First-principles data

| compound | symmetry | functional | adsorption energy of intact N2 (r²SCAN) [eV] |
|---|---|---|---|
| cubic Ni4MnTh(111) slab | F-43m, no. 216 | DFT (r2SCAN) | -1.21 |